HSE06 run on an adatom of Cu on free-standing monolayer 1T-HfS2 (remark: depends on the cell's size; not checked against measurements) finished: defect formation energy in the neutral charge state, with the Cu chemical potential set by fcc Cu = 1.08 eV
HSE06 run on wurtzite ZnO, substitutional Au impurity at the Zn site (Au(Zn)), charge 0, spin 1/2, about Cs symmetry, nucleus: O with 4 Zn at 1.97 to 2.00 Å, 5.31 Å from the atom with the most spin (remark: rough, as it's sensitive to the k-mesh) finished: smallest-magnitude principal value of the ¹⁷O hyperfine tensor = -1.99 MHz, intermediate-magnitude principal value of the ¹⁷O hyperfine tensor = -1.99 MHz, oxygen-17 hyperfine interaction tensor eigenvalue farthest from zero = -6.07 MHz, core correction A_1c to the ¹⁷O Fermi-contact hyperfine coupling = 1.05 MHz
LC-ωPBE-D3(BJ)/SMD//B3LYP-D4 run on aqueous reaction with reactants Si(NH2)(NHSiH3)3 and H2O2 and products NH3 and Si(OOH)(NHSiH3)3, 1 M undissociated species in pure water, implicit solvent only (remark: checked against only a few measurements) finished: ΔG of reaction (25 °C) = -28.0 kJ mol⁻¹
ωB97M-V//ωB97X-D3(BJ) run on the gas-phase dissociation HfCl3(NHMe) → HfCl2(NHMe) + Cl (remark: not checked against measurements) finished: energy required to break the bond at T = 0 K = 5.32 eV
r²SCAN run on N replacing O in the Mo(110) / a-Al2O3 / Mo(110) stack with 6.2 O atoms per nm² in excess, in amorphous Al2O3, 5.2 Å from the outermost electrode layer at interface 1, site with 3 Al nearest neighbours, areal density 8.9×10¹³ cm⁻² (remark: one site in one model; not checked against measurements) finished: E^f at E_F of the metal electrode, vs. N2 and O2 molecules = 3.93 eV
transition-state theory on rev-vdW-DF2//r²SCAN+rVV10 run on amorphous Al2O3 with 7.2 OH/nm², reaction [C4H9O3P]H* + Hf(NMe2)4 → [C4H9O3P]Hf(NMe2)3* + HNMe2 (Hf(NMe2)4 = tetrakis(dimethylamido)hafnium) at a full inhibitor layer of butylphosphonic acid (bound by BuPO3H2 + OH* → PC4H10O3* + H2O; 5.4 per nm²), less one molecule per cell,, lateral cell area 1.11 nm², under 10 Pa of gas (remark: not checked against measurements; an upper limit; one patch of a glass that a learned potential made; the reference layer relaxed to a lower form; the slab has a lower form; with estimated vibrations) finished: log10 of the reactive sticking probability at 250 °C = 0.0
LDA run on polar Pca2₁ phase of HfO2 with 3.12 cat.% Sr and compensating vacancies on 1.56% of O sites, in-plane cell vectors of the polar phase's (001) plane scaled by -2% biaxial strain, own orientation of lowest energy, one special quasi-random Hf31SrO63 cell (remark: not checked against measurements) finished: relative energy with respect to the ferroelectric Pca2_1 film = -24.5 meV per formula unit
HSE06-D3(BJ)//r²SCAN+rVV10 with a CCSD(T) cluster correction run on amorphous SiO2 with a surface OH density of 4.1 nm⁻², etch step (*O)3SiF + MeOH(g) → (*O)2SiF(OCH3) + *OH (MeOH breaking the Si-O back bond), Si site, starting coordination 1 F (1.58 Å) + 3 O (1.60, 1.61, 1.63 Å), rupture of the 1.63 Å bond, lateral cell area 1.45 nm² (remark: r2SCAN+rVV10 missed its lab check on barriers; one patch of a glass that a learned potential made; one site of one small amorphous model; the reference surface relaxed to a lower form; the surface is metastable, as it has a lower form) finished: forward barrier from the adsorbed state = 1.59 eV, transition state energy E_TS referenced to the free reactants = 0.97 eV, backward activation energy E_a,b = 2.09 eV
r²SCAN+rVV10 run on gaseous trimethoxy(propyl)silane (Si(nPr)(OMe)3), C atom (bonded to 2 H, C and Si), isolated molecule finished: r(C-H) = 1.10 Å, d_C-C = 1.53 Å, r(C-Si) = 1.85 Å
scalar-relativistic PBE0 run on isolated neutral P–Ga atom pair, energy: CM frame, scattering: classical, potential: repulsive part, state: lowest found (remark: not checked against measurements) finished: cross section for momentum transfer at an energy of 100 eV = 3.10 Å², cross section for momentum transfer at an energy of 300 eV = 1.83 Å², cross section for momentum transfer at an energy of 1000 eV = 0.951 Å², cross section for momentum transfer at an energy of 3000 eV = 0.445 Å²
rev-vdW-DF2 run on the reaction CH2C(C)CH* → CH2CC* + CH* on N-terminated ε-TaN(10-11) finished: C–C distance at the transition state (breaking bond) = 2.04 Å, imaginary frequency of the transition state (magnitude, rigid slab) = 334 cm-1, net Bader charge on the adsorbate in the activated complex = -1.19 e, zero-point energy correction to the forward activation energy = -0.09 eV
transition-state theory on HSE06-D3(BJ)//r²SCAN+rVV10 with a ωB97M-V cluster correction run on otherwise H-covered Ge(001)-2×1 at ε∥ = −1.5%, reaction Cl* + H* → HCl(g) (recombinative desorption) at the two atoms of one dimer (Ge-Cl and Ge-H), slab model with a 2.48 nm² lateral cell (remark: r2SCAN+rVV10 missed its lab check on barriers; the products lie above the transition state) finished: common logarithm of the reaction rate constant over the barrier (s⁻¹) at T = 300 °C = -3.5, common logarithm of the reaction rate constant over the barrier (s⁻¹) at T = 400 °C = -1.0, common logarithm of the reaction rate constant over the barrier (s⁻¹) at T = 500 °C = 0.9
LDA run on wurtzite AlN with Si on 6.25% of the cation sites and compensating vacancies on 2.08% of the cation sites, (0001) film at +2% biaxial strain, one quasi-random Al44Si3N48 cell (remark: not checked against measurements) finished: low-frequency dielectric constant for E ⊥ c, clamped cell = 8.59, static relative permittivity ε_r along c at constant strain = 10.25
HSE06 (relaxed in HSE06) + transition-state theory with r²SCAN prefactors run on H interstitial in amorphous In-Ga-O (In:Ga = 1:5), N = 180 atoms, sample 7 (remark: a learned potential made the glass; the activation energy is too high, to judge by measurements) finished: lg(D / cm² s⁻¹) at 100 °C, Fermi level at E_C, with trapping at charge -1 = -18.7, lg(D / cm² s⁻¹) at 200 °C, Fermi level at E_C, with trapping at charge -1 = -15.0, lg(D / cm² s⁻¹) at 300 °C, Fermi level at E_C, with trapping at charge -1 = -12.5, lg(D / cm² s⁻¹) at 400 °C, Fermi level at E_C, with trapping at charge -1 = -10.8
PBEsol run on diffusion of the Al self-interstitial along the metastable form of the coincidence interface of NiAl(110) with N-terminated wurtzite AlN(000-1), matched at 8:11 surface cells, rotated by 12.4°, AlN strained by 3.7% and -2.7% (remark: the same calculation in r2SCAN missed its lab check; an idealized interface; the defect's lowest form includes an antisite, and might come apart; a path might leave an antisite behind; may depend on the cell's width; the clean interface may be only metastable) finished: migration barrier E_m, [001] direction = 2.97 eV, minimum migration barrier over directions, relative to the bulk value = 1.19 eV, migration barrier in the easiest direction minus the bulk's, plus the segregation energy = -4.42 eV
r²SCAN+rVV10 run on clean (111) surface of copper, Si atom (in C6H16NSi; bonded to 2 H and N, and to 3 Cu of the surface) of reacted SiH3(NiPr2) (split into C6H16NSi (on Cu) and H (on Cu)), adsorbed at an areal density of 1.14/nm² (remark: other products may be lower) finished: smallest bonded Si–H distance = 1.49 Å, maximum Si–H bond length = 1.62 Å, r(Si-N) = 1.72 Å, shortest Si–Cu_surf bond distance = 2.33 Å, largest Si(adsorbate)–Cu(surface) bond distance = 2.57 Å, height z (z = 0 at the top heavy atom of the adsorbate-free surface) = 1.9 Å